Computed values

## m-ZrO$_2$, $\mathrm{Y_{Zr}}$–$\mathrm{Ge_{Zr}}$ complex, charge 0, spin 1/2, about C1 symmetry, nucleus: Zr with 7 O at 2.02 to 2.36 Å, 2.12 Å from the atom with the most spin
r²SCAN on HSE06 geometries results
remark: a lower, rearranged state exists; the isotropic part is numerically unsure by about 3 MHz; the isotropic part lacks core polarization; in a test radical the isotropic part was over 25% off the all-electron value
⁹¹Zr isotropic hyperfine coupling constant: 11.0 MHz

## HfZrO$_4$ (Pc), $\mathrm{Y_{Hf}}$–$\mathrm{Mg_{Hf}}$ complex, polar orthorhombic phase, Hf and Zr in alternate (001) planes, charge 0, spin 1/2, about C1 symmetry, nucleus: Zr with 7 O at 2.05 to 2.27 Å, 2.09 Å from the atom with the most spin
r²SCAN on HSE06 geometries results
remark: a lower, rearranged state exists; the isotropic part is numerically unsure by about 3 MHz; the isotropic part lacks core polarization; in a test radical the isotropic part was over 25% off the all-electron value
⁹¹Zr isotropic hyperfine coupling constant: 12.2 MHz